At the WC level, SrPbNb2O6 [P4/mmm] shows a density of states within about 0.2 eV of the Fermi energy of 0.328 states/eV per atom.